Calculated properties

With HISS, we obtain for a dangling bond of O3≡Si• type near the SiO2/Si0.75Ge0.25(110) interface (Si0.75Ge0.25 strained to Si) (4.3 Å into the amorphous SiO2 from interface 2, total charge +1, reaction: Si-H + H on an anion → bare Si + H2) (remark: one path at one site in one model; the same calculation in HSE06 missed its lab check) an initial-state energy relative to an isolated neutral dangling bond, gas-phase H2 and a hole at the valence-band maximum of Si0.75Ge0.25 of -1.28 eV, a transition-state energy relative to an isolated neutral dangling bond, gas-phase H2 and a hole at the valence-band maximum of Si0.75Ge0.25 of -0.22 eV and a final-state energy relative to the isolated neutral dangling bond, gas-phase H2 and a hole at the Si0.75Ge0.25 VBM of -0.49 eV.
With HISS, we obtain for an interfacial Si dangling bond with two Si and one Ge neighbours at HfO2/SiO2 on Si0.75Ge0.25(001) coherently strained to Si (0.4 Å into the Si0.75Ge0.25 from interface 1, the upper (001) face of Si0.75Ge0.25 against SiO2, total charge +1, reaction: Si-H + H on an anion → bare Si + H2) (remark: one path at one site in one model; the reactants have a lower arrangement; the same calculation in HSE06 missed its lab check) an initial-state energy relative to an isolated neutral dangling bond, gas-phase H2 and a hole at the valence-band maximum of Si0.75Ge0.25 of -0.42 eV.